DFT results

## NbCu<sub>3</sub> (Pmmn, #59)
r²SCAN results
imaginary dielectric function ε<sub>2</sub> (interband only) at 3 eV: 14
imaginary dielectric function ε<sub>2</sub> (interband only) at 5 eV: 11

## Ag<sub>8</sub>In<sub>2</sub>Sn (C2/m, #12)
r²SCAN results
imaginary dielectric function ε<sub>2</sub> (interband only) at 3 eV: 7.6
imaginary dielectric function ε<sub>2</sub> (interband only) at 5 eV: 3.7

## InTaS<sub>2</sub> (P-6m2, #187)
r²SCAN results
imaginary dielectric function ε<sub>2</sub> (interband only) at 0.5 eV: 45
imaginary dielectric function ε<sub>2</sub> (interband only) at 0.75 eV: 39
imaginary dielectric function ε<sub>2</sub> (interband only) at 1 eV: 33
imaginary dielectric function ε<sub>2</sub> (interband only) at 1.25 eV: 12
imaginary dielectric function ε<sub>2</sub> (interband only) at 1.5 eV: 5.6
imaginary dielectric function ε<sub>2</sub> (interband only) at 2 eV: 10

## Ni<sub>9</sub>PdAl<sub>2</sub> (P4/mmm, #123)
r²SCAN results
imaginary dielectric function ε<sub>2</sub> (interband only) at 0.5 eV: 96
imaginary dielectric function ε<sub>2</sub> (interband only) at 0.75 eV: 71
imaginary dielectric function ε<sub>2</sub> (interband only) at 1 eV: 56
imaginary dielectric function ε<sub>2</sub> (interband only) at 1.25 eV: 37
imaginary dielectric function ε<sub>2</sub> (interband only) at 1.5 eV: 28
imaginary dielectric function ε<sub>2</sub> (interband only) at 2 eV: 21

## Pt<sub>8</sub>SiB<sub>2</sub> (C2/m, #12)
r²SCAN results
imaginary dielectric function ε<sub>2</sub> (interband only) at 3 eV: 14
imaginary dielectric function ε<sub>2</sub> (interband only) at 5 eV: 7.7

## CaZn9In2 (R-3m)
r²SCAN results
imaginary dielectric function ε<sub>2</sub> (interband only) at 3 eV: 10
imaginary dielectric function ε<sub>2</sub> (interband only) at 5 eV: 2.2

## Sr2RhAs2 (C2/m)
r2SCAN+rVV10 results
imaginary dielectric function ε<sub>2</sub> (interband only) at 0.5 eV: 31
imaginary dielectric function ε<sub>2</sub> (interband only) at 0.75 eV: 20
imaginary dielectric function ε<sub>2</sub> (interband only) at 1 eV: 15
imaginary dielectric function ε<sub>2</sub> (interband only) at 1.25 eV: 14
imaginary dielectric function ε<sub>2</sub> (interband only) at 1.5 eV: 8.4
imaginary dielectric function ε<sub>2</sub> (interband only) at 2 eV: 6.7

## Sr<sub>2</sub>Pd<sub>4</sub>InBi<sub>3</sub> (P-4m2, #115)
r2SCAN+rVV10 results
imaginary dielectric function ε<sub>2</sub> (interband only) at 3 eV: 7.6
imaginary dielectric function ε<sub>2</sub> (interband only) at 5 eV: 6.8